Computed values

[r2SCAN+rVV10] Nb2NiSe6 (C2/m, #12): elastic constant (C46) = -5.5 GPa